Calculated properties

With r2SCAN, with faces that a learned potential relaxed and DFT didn't, we obtain for EuSiF₆ (R-3m, rhombohedral) a 5 nm particle formation energy from slabs optimized with a machine learning potential rather than DFT of -3.701 eV/atom.
With r2SCAN, with faces that a learned potential relaxed and DFT didn't, we obtain for BaBe₂(BO₃)₂ (C2/m, monoclinic) a 5 nm particle formation energy from slabs optimized with a machine learning potential rather than DFT of -2.869 eV/atom.